Calculations on MnNi2 in C2/m (+2.25% uniaxial strain along [010]) with r2SCAN yield a V/N of 11.5 A^3/atom.

Calculations on Pb2SnZrO6 in #123 with PBEsol yield an E_form of -2.00 eV atom⁻¹.